Simulation summary

hybrid DFT (HSE06) run on rock salt MgO, point defect Sr_Mg, neutral finished: separation between the strontium atom and each of its 6 nearest oxygen atoms = 2.27 Å, Sr–O stretching force constant for the 6 nearest O neighbors = 7.4 eV/Å²